First-principles data

amorphous InGaZnO4, O atom (neighbours Ga at 1.89 Å (which has 6 O), In at 2.11 Å (5 O), In at 2.26 Å (4 O); 2.88 Å from the defect) at an O vacancy (charge 0; the missing O was bonded to 2 In and 1 Ga; nearest metals Ga at 1.7 Å, In at 1.9 Å, In at 2.7 Å, In at 3.5 Å and In at 3.6 Å) by LAK on r²SCAN geometries (remark: such values missed their lab check; a learned potential made the glass) -> ¹⁷O quadrupole coupling constant (C_Q) 3.70 MHz, quadrupole asymmetry parameter η 0.33